DFT results

[DFT-PBEsol] potassium hexabromoselenate (Fm-3m), (001) plane strained biaxially by +1.5% (remark: doubtful): hole conductivity effective mass (directional harmonic mean) = 0.956 m0
[DFT-PBE] CdInAlO4 (R3m): hole conductivity effective mass (directional harmonic mean) = 2.899 m0, arithmetic mean of the Voigt and Reuss shear moduli = 39.57 GPa, isotropic Young's modulus in the Voigt–Reuss–Hill (VRH) scheme = 108.9 GPa, elastic constant C11 = 199.7 GPa, elastic constant C12 = 106.1 GPa
[vdW-DF-C09] Ta3VO10 (Pm): hole conductivity effective mass (directional harmonic mean) = 2.920 m0
[GLLB-SC] Cd2SSe (Cm): hole conductivity effective mass (directional harmonic mean) = 0.395 m0
[DFT (LDA)] LiNbO2 (P63/mmc), +3% biaxial strain in the (0001) plane, other dimensions held: hole conductivity effective mass (directional harmonic mean) = 0.573 m0
[DFT-PBEsol] CaIn2P2 (P6_3/mmc), constrained to the SrIn2P2 lattice: hole conductivity effective mass (directional harmonic mean) = 0.080 m0
[GLLB-SC] aluminium phosphate (I-4): hole conductivity effective mass (directional harmonic mean) = 3.626 m0
[TASK] defect chalcopyrite CdAl2S4 (I-4) (remark: doubtful): hole conductivity effective mass (directional harmonic mean) = 1.990 m0
[DFT-r2SCAN] LuAlGa2O6 (Cm) (remark: doubtful): hole conductivity effective mass (directional harmonic mean) = 1.002 m0
[DFT-PBEsol] β-quartz silicon dioxide, (0001) plane strained biaxially by -0.5% (remark: doubtful): hole conductivity effective mass (directional harmonic mean) = 2.931 m0
[DFT (LDA)] Al2Zr2O7 (C2/m): hole conductivity effective mass (directional harmonic mean) = 1.627 m0
[DFT-PBEsol] Sn2ScTaO6 (Fm-3m): hole conductivity effective mass (directional harmonic mean) = 0.372 m0
[DFT-PBE] Na2Li3F5 (I4/mmm), (001) plane strained biaxially by +1.5%: hole conductivity effective mass (directional harmonic mean) = 3.706 m0, energy relative to the unstrained structure = 1.465 meV per atom, mean biaxial stress (tension positive) = 1.432 GPa
[DFT-PBE] B12PbSn (P4/mmm), P = 6 GPa (remark: doubtful): hole conductivity effective mass (directional harmonic mean) = 0.407 m0
[DFT-r2SCAN] cadmium(II) bromide, atomically thin sheet, constrained to the CdCl2 lattice: hole conductivity effective mass (directional harmonic mean) = 0.725 m0
[TASK] GaB2N2P (P3m1), at 15 GPa: hole conductivity effective mass (directional harmonic mean) = 0.316 m0